formula; space group; theory; result
BaGa2GeSe6; P1; r2SCAN+rVV10; bulk modulus 34 GPa
tungsten(IV) telluride; P-6m2, no. 187; r2SCAN+rVV10; "hole mass (in the ab plane) 0.73 m_e; hole mass (along c) 15 m_e"